Within r²SCAN+rVV10, SnAs2Te4 (R-3m) is found to have a mean atomic volume of 29.2 Å^3/atom.